DFT results

formula; symmetry; case; functional; remark; result
Al4Ni2PtRu; #99; -; HSE06 hybrid DFT; -; D(E) averaged from about 0.4 eV below to about 0.4 eV above E_F 0.268 states/eV per atom
ClLiO2; #138; sheet, 3 ML; rev-vdW-DF2; -; cleavage energy E_cl 0.29 J/m2
orthorhombic YFO; -; (100)-oriented surface, 11.1 Å thick; vdW-DF; doubtful: it includes the strain energy of another functional's geometry; E_surf 1.00 J/m2
Co4Pt3Rh; #12; -; DFT (PBEsol); -; total magnetic moment per atom 1.09 Bohr magnetons per atom
ClGdH2O2; #11; neutral chlorine vacancy (VCl), 24-atom supercell; DFT (PBEsol); -; "mean radial displacement of the defect's first coordination shell (positive outward) 0.016 angstrom; maximum displacement of a host atom from its unrelaxed position 0.098 angstrom"
Rh3Sc2Y; #123; substitutional iridium impurity at the rhodium site (IrRh) (13-fold site), 1 of 12 replaced; rMS-RPBEl; doubtful: it includes the strain energy of another functional's geometry; ΔE_sub 0.09 eV
As2SSe2; R-3m; sheet, 2 layers; r²SCAN+D3(BJ); -; cleavage energy E_cl 0.35 J/m2
ScSiY; #139; (001)-oriented surface, 7.6 Å thick; MS1; -; E_vac − E_F 2.46 eV
BaH4O3; #26; -; HSEsol; -; "computed width of the largest electronic gap close to E_F 5.916 eV; computed HOMO-LUMO gap 5.916 eV"
Cl2KTl; #225; (110)-oriented surface, 10.6 Å thick; DFT-LDA; -; computed VBM–CBM gap 3.53 eV
YPt2In; P21/m; -; PET-MAD-S 1.6 (machine-learned potential); -; mean atomic volume 20.2 Å³ per atom
Rh2InSn; I4/mmm; (100) surface, 4.4 Å film; r2SCAN meta-GGA; -; E_surf 1.15 J/m2